When CaNi [P63/mmc, no. 194] is calculated with r2SCAN+rVV10 (remark: the magnetic order is undecided), the magnetic moment per atom is 0.05 μB/atom.